Task: estimate the HSE06 result for Cd3Te2Cl2 in I2_13, cubic (lattice parameters set to Hg3Te2Cl2 values).
Answer: theoretical band gap 2.36 eV

Q: What does LDA give for ZrIn2Al in I-4m2, tetragonal?
A: The formation energy is -0.34 eV per atom.